Computed values

Compound	Case	Theory	Remark	Result
atomistic model 3 of SiO2 on the basal planes of 4H-SiC	model's 59 O atoms bonded to two Si in the amorphous SiO2 in a stack	PBEsol on HSE06 geometries	atoms' shifts narrowly missed their lab check; one small model of the interface	mean initial-state O 1s binding-energy shift (relative to the mean line inside the amorphous SiO2) -0.04 eV; lowest initial-state O 1s binding-energy shift (relative to the mean line inside the amorphous SiO2) -0.45 eV; highest initial-state O 1s binding-energy shift (relative to the mean line inside the amorphous SiO2) 0.31 eV
gas-phase reaction CH3CCN(CH3)CH3 → CH3CCNCH3 + CH3	-	optB88-vdW//PBE0-D3(BJ)	-	reaction enthalpy at 298 K 246.2 kJ/mol